Computed values

With HSE, we obtain for In_C in C (Fd-3m, No. 227) (charge -1) (remark: from a small supercell, whose images affect the defect strongly) a nearest-neighbor In–C distance (4 C atoms) of 1.88 Å and an In–C bond-stretching force constant (4 nearest C neighbours) of 31.4 eV/Å².